DFT results

HfTa₃Si₂(111) surface (#65) | r2SCAN | work function Φ 3.7 eV